Computed values

compound & symmetry & case & method & remark & result \\
\hline
Ga$_{4}$AuAg & P4/mmm & - & HSE06 & - & volume 19 Å³/atom \\
Mn5Mo & C2/m & - & r2SCAN & doubtful & volume 14 Å³/atom \\
HfPtSi & F-43m & at 7.5 GPa & LDA & - & calculated minimum vertical band gap 2.089 eV \\
HfAl$_{2}$ZnN$_{4}$ & I-42m & - & r²SCAN+SOC & - & volume 12 Å³/atom \\